| Compound | Symmetry | Functional | Calculated Kane energy of the transition across the least direct gap [eV] |
|---|---|---|---|
| AsTeI | R3m, #160 | r2SCAN+rVV10 | 2.07 |
| BaMg2P2 | P-3m1 | r2SCAN meta-GGA | 2.55 |
| ordered GaSe₀.₂₅S₀.₇₅ | P3m1, #156 | r2SCAN+rVV10 | 2.04 |
| Zn₆Ge₃Se₅S₇ | Cm, #8 | r2SCAN meta-GGA | 2.66 |